1. NbTaCu2O6 (R3, rhombohedral): PBE0 computed minimum vertical band gap 2.352 eV
2. SnSi2O6 (C222, orthorhombic), -0.8% biaxial strain in the (001) plane: HSE06@PBE computed minimum vertical band gap 5.131 eV
3. Sb2SSeTe (R3m, rhombohedral): GW (G₀W₀@PBE) computed minimum vertical band gap 0.633 eV
4. Ca2SbTaO6 (I4/m, tetragonal): HSEsol computed minimum vertical band gap 2.573 eV